Simulation summary

| crystal | symmetry | case | functional | remark | result |
|---|---|---|---|---|---|
| amorphous InGaZnO4 | - | O atom (of those within 4 Å) whose 1s level changes most at an O vacancy (charge +2) | r2SCAN ΔSCF | not checked against measurements; a learned potential made the glass; without the cell's charged background, about 0.2 eV higher per unit of positive charge; some sites include a lasting rearrangement of the glass | core-level O 1s binding-energy shift (relative to its element's mean in the defect-free film, mean over 71 sites) 0.36 eV; core-level O 1s binding-energy shift (relative to its element's mean in the defect-free film, lowest of 71 sites) -0.61 eV; core-level O 1s binding-energy shift (relative to its element's mean in the defect-free film, highest of 71 sites) 1.25 eV; core-level O 1s binding-energy shift (relative to its element's mean in the defect-free film, mean over the 5 sites where it's bonded to 2 In and 1 Ga) 0.13 eV |
| a-InGaZnO (In:Ga:Zn = 2:1:3) | - | O atom (of a hydroxyl; neighbours Zn at 2.00 Å (which has 4 O), Zn at 2.04 Å (4 O), In at 2.46 Å (6 O); H at 0.995 Å; 1.0 Å from the defect) at interstitial H (charge +1; as a hydroxyl; nearest metals Zn at 2.5 Å, Zn at 2.5 Å, Zn at 2.6 Å, In at 2.7 Å and In at 3.2 Å) | r2SCAN ΔSCF | a learned potential made the glass; includes a lasting rearrangement of the glass; without the cell's charged background, about 0.2 eV higher per unit of positive charge | core-level O 1s binding-energy shift (relative to its element's mean in the defect-free film) 1.64 eV |
| Ga-Zn-O in the amorphous phase (Ga:Zn at. ratio 1:2) | - | O atom (neighbours Ga at 1.83 Å (which has 4 O), Zn at 1.91 Å (4 O), Zn at 1.95 Å (4 O); 3.77 Å from the defect) at an O vacancy holding one H (charge -1; as H on metal; the missing O was bonded to 4 Zn; nearest metals Zn at 1.8 Å, Zn at 1.8 Å, Zn at 2.0 Å, Zn at 2.2 Å and Ga at 3.1 Å) | HSE06 ΔSCF on r2SCAN geometries | not checked against measurements; a learned potential made the glass; it may ionize in a larger cell; metals trap two of the electrons, and in HSE06 such forms are almost never as stable as charge +1; without the cell's charged background, about 0.2 eV higher per unit of positive charge | core-level O 1s binding-energy shift (relative to its element's mean in the defect-free film) -0.70 eV |
| SiO2 on Si0.75Ge0.25(110) strained to Si | - | O atom (bonded to 2 Si at 1.62 Å with an angle of 141°; 2.0 Å from the defect's centre; 1.8 Å into the amorphous SiO2 from the interface) at a Si dangling bond (backed by two O and one Si) with added F (charge 0; 1.7 Å into the amorphous SiO2 from the interface) in a stack | HSE06 ΔSCF | atoms' shifts narrowly missed their lab check; one small model of the interface | core-level O 1s binding-energy shift (relative to the same atom without the defect) 0.21 eV |
| bare zinc-blende ZnS(110) | - | O atom (bonded to H and C, and to Zn of the surface; donating an H bond to S) of intact adsorbed EtOH, adsorption density 0.82 nm⁻² | HSE06 ΔSCF on r2SCAN+rVV10 geometries | not checked against measurements | core-level O 1s binding-energy shift (relative to O bonded to H and C in gaseous EtOH) -0.10 eV |
| monoclinic HfO<sub>2</sub> | - | tungsten–lanthanum defect pair (W<sub>Hf</sub>–La<sub>Hf</sub>), charge +1, atom: O with 1 W at 1.89 Å and 2 Hf at 2.21 to 2.24 Å, 1.9 Å from the defect | r2SCAN ΔSCF | such values missed their lab check | core-level O 1s binding-energy shift (relative to the same site in the perfect crystal) 1.07 eV; core-level O 1s binding-energy shift (relative to the mean over O's sites in the perfect crystal) 0.83 eV; initial-state part of the O 1s shift (relative to the same site in the perfect crystal) 1.44 eV; final-state (screening) part of the O 1s shift (relative to the same site in the perfect crystal) -0.37 eV |
| ZrHfO<sub>4</sub> | Pc, No. 7 | tantalum–nitrogen defect pair (Ta<sub>Hf</sub>–N<sub>O</sub>), polar orthorhombic phase, Hf and Zr in alternate (001) planes, charge +2, on the O site with 2 Hf at 2.04 to 2.13 Å and 1 Zr at 2.17 Å, atom: O with 1 N at 1.55 Å, 1 Ta at 1.97 Å and 1 Zr at 2.23 Å, 1.5 Å from the defect | r2SCAN ΔSCF | such values missed their lab check | core-level O 1s binding-energy shift (relative to the same site in the perfect crystal) 2.43 eV; core-level O 1s binding-energy shift (relative to the mean over O's sites in the perfect crystal) 2.21 eV; initial-state part of the O 1s shift (relative to the same site in the perfect crystal) 2.61 eV; final-state (screening) part of the O 1s shift (relative to the same site in the perfect crystal) -0.18 eV |
| a-InGaZnO (In:Ga:Zn = 2:1:1) | - | O atom (neighbours Ga at 1.85 Å (which has 4 O), Zn at 1.91 Å (4 O), In at 2.23 Å (5 O), In at 2.24 Å (6 O); 3.13 Å from the defect) at an O vacancy (charge +2; the missing O was bonded to 1 In and 2 Ga; nearest metals Ga at 1.7 Å, Ga at 2.2 Å, In at 2.3 Å, Zn at 3.1 Å and In at 3.3 Å) | LAK ΔSCF on r2SCAN geometries | not checked against measurements; a learned potential made the glass; includes a lasting rearrangement of the glass; without the cell's charged background, about 0.2 eV higher per unit of positive charge | core-level O 1s binding-energy shift (relative to its element's mean in the defect-free film) 0.87 eV |
| amorphous HfO2 on amorphous SiO2 | - | O atom (bonded to 1 H at 0.99 Å and 2 Hf at 2.19 Å; bonded to the added H; 6.0 Å into the amorphous HfO2 from the other interface) at interstitial H (charge +1; 5.8 Å into the amorphous HfO2 from the interface) in a stack | r2SCAN ΔSCF on HSE06 geometries | atoms' shifts narrowly missed their lab check; one small model of the interface | core-level O 1s binding-energy shift (relative to the same atom without the defect) 1.32 eV |
| Al<sub>2</sub>O<sub>3</sub>-on-Al<sub>0.25</sub>Ga<sub>0.75</sub>N heterostructure with (0001) substrate orientation | - | O atom (bonded to 3 Al at 1.71 to 1.86 Å; 5.0 Å from the defect's centre; 5.1 Å into the amorphous Al2O3 from the interface at the Ga face (0001) of Al0.25Ga0.75N) at an O vacancy (charge 0; 3.6 Å into the amorphous Al2O3 from the interface at the Ga face (0001) of Al0.25Ga0.75N) in a stack | PBEsol ΔSCF on HSE06 geometries | atoms' shifts narrowly missed their lab check; one small model of the interface; the glass has partly ordered | core-level O 1s binding-energy shift (relative to the same atom without the defect) -0.02 eV; initial-state part of the O 1s shift (relative to the same atom without the defect) -0.02 eV; final-state (screening) part of the O 1s shift (relative to the same atom without the defect) 0.00 eV |
| bare Cu(111) | - | O atom (bonded to H and C; donating an H bond to O) of intact adsorbed 2,2,6,6-tetramethyl-3,5-heptanedione (enol), coverage 0.67 per nm² | PBEsol ΔSCF on r2SCAN+rVV10 geometries | not checked against measurements | core-level O 1s binding-energy shift (relative to O bonded to H and C in gaseous Hthd, after adding the adsorbate-free surface's work function) -0.60 eV |
| Hf<sub>0.5</sub>Zr<sub>0.5</sub>O<sub>2</sub> on Si(001) with an interfacial SiO<sub>2</sub> layer | - | O atom (bonded to 3 Zr at 2.06 to 2.35 Å; 2.5 Å from the defect's centre; 3.8 Å into the amorphous Hf0.5Zr0.5O2 from the SiO2/Hf0.5Zr0.5O2 interface nearest the channel's lower face) at an O vacancy (charge +2; 2.8 Å into the amorphous Hf0.5Zr0.5O2 from the SiO2/Hf0.5Zr0.5O2 interface nearest the channel's lower face) in a stack | r2SCAN ΔSCF on HSE06 geometries | atoms' shifts narrowly missed their lab check; one small model of the interface; atoms move off their sites; the defect has rebonded away from its first site; a final state kept from drawing electrons into an empty level; includes this model's interface dipole | core-level O 1s binding-energy shift (relative to the mean line inside the amorphous SiO2 on the channel's upper face without the defect) -1.47 eV |
| amorphous Al2O3 on amorphous InGa3Zn2O8 | - | O atom (bonded to 3 Ga at 1.89 to 2.09 Å and 1 In at 2.41 Å; 2.3 Å from the defect's centre; 6.5 Å into the amorphous InGa3Zn2O8 from the interface) at an O vacancy (charge 0; 6.5 Å into the amorphous InGa3Zn2O8 from the interface) in a stack | HSE06 ΔSCF | atoms' shifts narrowly missed their lab check; one small model of the interface | core-level O 1s binding-energy shift (relative to the same atom without the defect) -0.22 eV |
| amorphous SiO<sub>2</sub> surface with Si-CH<sub>3</sub> species at an areal density of 4.1 nm⁻² | - | O atom (bonded to C and Hf; one of 4 alike) of intact adsorbed Hf(OEt)4, adsorption density 0.34 nm⁻² | HSE06 ΔSCF on r2SCAN+rVV10 geometries | not checked against measurements; one small patch, and a learned potential made the glass | core-level O 1s binding-energy shift (relative to O bonded to C and Hf in gaseous Hf(OEt)4, a mean over 4 such atoms) -0.92 eV |
| HfO<sub>2</sub> on Si(001) with an interfacial SiO<sub>2</sub> layer | - | O atom (bonded to 1 Si at 1.72 Å and 2 Hf at 2.03 to 2.17 Å; 1.9 Å from the defect's centre; 0.3 Å into the amorphous SiO2 from the SiO2/HfO2 interface nearest the channel's upper face) at an O vacancy (charge +2; 0.5 Å into the amorphous SiO2 from the SiO2/HfO2 interface nearest the channel's upper face) in a stack | HSE06 ΔSCF | atoms' shifts narrowly missed their lab check; one small model of the interface; includes a wider rearrangement of the stack; the defect has rebonded away from its first site; a final state kept from drawing electrons into an empty level | core-level O 1s binding-energy shift (relative to the mean line inside the amorphous SiO2 on the channel's upper face without the defect) 1.03 eV |
| adsorbate-free Ru(0001) | - | O atom (bonded to C and Hf) of intact adsorbed Hf(OiPr)4, adsorption density 0.63 nm⁻² | PBEsol ΔSCF on r2SCAN+rVV10 geometries | not checked against measurements | core-level O 1s binding-energy shift (relative to O bonded to C and Hf in gaseous Hf(OiPr)4, after adding the adsorbate-free surface's work function) -0.34 eV |
| wurtzite AlN | P63mc | Ge on Al's site next to O on N's site, charge -2, atom: O with 3 Al at 1.78 to 1.80 Å, part of the defect | r2SCAN ΔSCF | such values missed their lab check | core-level O 1s binding-energy shift (relative to O on N's site at charge +1) -3.09 eV; initial-state part of the O 1s shift (relative to O on N's site at charge +1) -3.23 eV; final-state (screening) part of the O 1s shift (relative to O on N's site at charge +1) 0.14 eV |
| pristine NiSi(010) in the Pnma setting with b as the smallest lattice parameter | - | O atom (bonded to C; one of 5 alike) of intact adsorbed Cr(CO)6, adsorption density 0.89 nm⁻² | PBEsol ΔSCF on r2SCAN+rVV10 geometries | not checked against measurements; the thin slab distorts; the surface is metastable, as it has a lower form; at best metastable, as a reacted form is lower | core-level O 1s binding-energy shift (relative to O bonded to C in gaseous Cr(CO)6, after adding the adsorbate-free surface's work function) -2.36 eV |
| amorphous In-Ga-Zn oxide (In:Ga:Zn = 3:2:1) | - | O atom (neighbours Ga at 1.90 Å (which has 4 O), Ga at 1.93 Å (4 O), Ga at 2.21 Å (5 O), In at 2.22 Å (6 O)), defect-free, quenched sample 4 | LAK ΔSCF on r2SCAN geometries | not checked against measurements; a learned potential made the glass | core-level O 1s binding-energy shift (relative to its element's mean in the defect-free film) 0.67 eV |
| quartz-type GeO<sub>2</sub> | - | phosphorus–hafnium defect pair (P<sub>Ge</sub>–Hf<sub>Ge</sub>), charge +1, atom: O with 1 P at 1.52 Å and 1 Hf at 2.01 Å, 1.5 Å from the defect | HSE06 ΔSCF on r2SCAN geometries | such values missed their lab check | core-level O 1s binding-energy shift (relative to the perfect crystal) 1.54 eV |
| amorphous In-Ga-Zn oxide (In:Ga:Zn = 1:3:6) | - | O atom (of those within 4 Å) whose 1s level changes most at an O vacancy holding one H (charge -1; with two electrons trapped on metals) | HSE06 ΔSCF on r2SCAN geometries | not checked against measurements; a learned potential made the glass; without the cell's charged background, about 0.2 eV higher per unit of positive charge; some sites may ionize in a larger cell; some sites aren't minima in HSE06; some sites include a lasting rearrangement of the glass; most sites are probably less stable than at charge +1 | core-level O 1s binding-energy shift (relative to its element's mean in the defect-free film, mean over 31 sites) -0.49 eV; core-level O 1s binding-energy shift (relative to its element's mean in the defect-free film, lowest of 31 sites) -1.39 eV; core-level O 1s binding-energy shift (relative to its element's mean in the defect-free film, highest of 31 sites) 0.20 eV; core-level O 1s binding-energy shift (relative to its element's mean in the defect-free film, mean over the 4 sites where it's bonded to 2 Ga and 1 Zn) 0.03 eV; core-level O 1s binding-energy shift (relative to its element's mean in the defect-free film, mean over the 6 sites where it's bonded to 1 Ga and 2 Zn) -0.50 eV; core-level O 1s binding-energy shift (relative to its element's mean in the defect-free film, mean over the 3 sites where it's bonded to 1 Ga and 3 Zn) -0.26 eV |
| a-InGaZnO (In:Ga:Zn = 5:1:6) | - | O atom (neighbours Ga at 2.00 Å (which has 5 O), Zn at 2.01 Å (4 O), In at 2.06 Å (4 O), Zn at 2.06 Å (4 O); 1.72 Å from the defect) at an O vacancy (charge +2; the missing O was bonded to 2 In and 2 Zn; nearest metals Zn at 2.2 Å, In at 2.2 Å, Zn at 2.6 Å, In at 2.6 Å and Ga at 3.3 Å) | r2SCAN ΔSCF | not checked against measurements; a learned potential made the glass; without the cell's charged background, about 0.2 eV higher per unit of positive charge | core-level O 1s binding-energy shift (relative to its element's mean in the defect-free film) 1.24 eV |
| In-Zn-O in the amorphous phase (In:Zn at. ratio 2:1) | - | O atom (neighbours Zn at 2.04 Å (which has 4 O), In at 2.07 Å (5 O), In at 2.11 Å (5 O), Zn at 2.15 Å (4 O); 3.03 Å from the defect) at interstitial H (charge -1; as H on metal; nearest metals Zn at 1.6 Å, Zn at 2.4 Å, In at 2.7 Å, In at 3.3 Å and In at 3.4 Å) | r2SCAN ΔSCF | not checked against measurements; a learned potential made the glass; usually not the lowest form at this charge; without the cell's charged background, about 0.2 eV higher per unit of positive charge | core-level O 1s binding-energy shift (relative to its element's mean in the defect-free film) 0.41 eV |
| Ga-Zn-O in the amorphous phase (Ga:Zn at. ratio 2:1) | - | O atom (neighbours Ga at 1.83 Å (which has 4 O), Ga at 1.84 Å (4 O), Zn at 1.94 Å (4 O); 2.24 Å from the defect) at an O vacancy holding one H (charge +1; as H on metal; the missing O was bonded to 2 Ga and 1 Zn; nearest metals Ga at 1.6 Å, Zn at 2.4 Å, Ga at 2.4 Å, Ga at 3.1 Å and Ga at 3.1 Å) | LAK ΔSCF on r2SCAN geometries | not checked against measurements; a learned potential made the glass; without the cell's charged background, about 0.2 eV higher per unit of positive charge | core-level O 1s binding-energy shift (relative to its element's mean in the defect-free film) 0.37 eV |
| corundum (Al<sub>2</sub>O<sub>3</sub>) | - | iron at an interstitial site (Fe<sub>i</sub>), charge +2, atom: O with 4 Al at 1.89 to 2.06 Å and 1 Fe at 1.95 Å, 2.0 Å from the defect | HSE06 ΔSCF on r2SCAN geometries | such values missed their lab check; the ground state's spin is unsure | core-level O 1s binding-energy shift (relative to the perfect crystal) 1.32 eV |
| amorphous Al<sub>2</sub>O<sub>3</sub> with an amorphous HfO<sub>2</sub> overlayer | - | O atom (bonded to 1 H at 1.02 Å and 2 Al at 1.77 to 1.83 Å; bonded to the added H; 4.1 Å into the amorphous Al2O3 from the interface) at interstitial H (charge +1; 4.9 Å into the amorphous Al2O3 from the interface) in a stack | r2SCAN ΔSCF on HSE06 geometries | atoms' shifts narrowly missed their lab check; one small model of the interface | core-level O 1s binding-energy shift (relative to the mean line inside the amorphous Al2O3 without the defect) 1.60 eV |
| amorphous InGaZnO<sub>4</sub> with an amorphous SiO<sub>2</sub> overlayer | - | O atom (bonded to 2 Ga at 1.81 to 1.85 Å and 2 Zn at 2.18 to 2.27 Å; 3.3 Å from the defect's centre; 3.5 Å into the amorphous InGaZnO4 from the interface) at an O vacancy with added Cl (charge +1; 2.5 Å into the amorphous InGaZnO4 from the interface) in a stack | HSE06 ΔSCF | atoms' shifts narrowly missed their lab check; one small model of the interface; includes a wider rearrangement of the stack | core-level O 1s binding-energy shift (relative to the mean line inside the amorphous InGaZnO4 without the defect) 0.62 eV |
| amorphous Ga2O3 | - | O atom (of a hydroxyl; neighbours Ga at 1.88 Å (which has 4 O), Ga at 1.88 Å (5 O); H at 1.015 Å; 1.01 Å from the defect) at interstitial H (charge -1; as a hydroxyl; nearest metals Ga at 2.4 Å, Ga at 2.4 Å, Ga at 2.5 Å, Ga at 3.0 Å and Ga at 3.2 Å) | LAK ΔSCF on r2SCAN geometries | a learned potential made the glass; metals trap two of the electrons; without the cell's charged background, about 0.2 eV higher per unit of positive charge | core-level O 1s binding-energy shift (relative to its element's mean in the defect-free film) 1.58 eV |
| GeO2 on Ge(001) | - | O atom (bonded to 1 Ge at 1.65 Å; 0.0 Å from the defect's centre; 5.1 Å into the amorphous GeO2 from the interface) at an O dangling bond (backed by one Ge) (charge -1; 5.1 Å into the amorphous GeO2 from the interface) in a stack | HSE06 ΔSCF | atoms' shifts narrowly missed their lab check; one small model of the interface | core-level O 1s binding-energy shift (relative to the mean line inside the amorphous GeO2 without the defect) -4.02 eV |
| zircon-type ZrSiO<sub>4</sub> | - | phosphorus–nitrogen defect pair (P<sub>Si</sub>–N<sub>O</sub>), charge 0, atom: O with 1 P at 1.57 Å and 2 Zr at 2.21 to 2.31 Å, 1.6 Å from the defect | r2SCAN ΔSCF | such values missed their lab check | core-level O 1s binding-energy shift (relative to the perfect crystal) 0.63 eV; initial-state part of the O 1s shift (relative to the perfect crystal) 0.62 eV; final-state (screening) part of the O 1s shift (relative to the perfect crystal) 0.01 eV |
| amorphous In-Ga-Zn oxide (In:Ga:Zn = 1:3:2) | - | O atom (neighbours Ga at 1.82 Å (which has 4 O), Zn at 2.07 Å (4 O), Zn at 2.15 Å (5 O), In at 2.22 Å (5 O); 3.13 Å from the defect) at an O vacancy holding one H (charge -1; as H on metal; the missing O was bonded to 2 Ga and 2 Zn; nearest metals Ga at 1.8 Å, Zn at 2.2 Å, Ga at 2.4 Å, Zn at 3.3 Å and Ga at 3.6 Å) | LAK ΔSCF on r2SCAN geometries | not checked against measurements; a learned potential made the glass; metals trap two of the electrons, and in HSE06 such forms are almost never as stable as charge +1; without the cell's charged background, about 0.2 eV higher per unit of positive charge | core-level O 1s binding-energy shift (relative to its element's mean in the defect-free film) -0.95 eV |
| In-Ga-O in the amorphous phase (In:Ga at. ratio 3:1) | - | O atom (neighbours Ga at 1.87 Å (which has 4 O), Ga at 1.94 Å (3 O), In at 2.21 Å (6 O); 3.27 Å from the defect) at an O vacancy (charge 0; the missing O was bonded to 2 In and 2 Ga; nearest metals Ga at 1.5 Å, Ga at 1.7 Å, In at 2.5 Å, In at 2.7 Å and In at 3.6 Å) | r2SCAN ΔSCF | not checked against measurements; a learned potential made the glass | core-level O 1s binding-energy shift (relative to its element's mean in the defect-free film) 0.18 eV |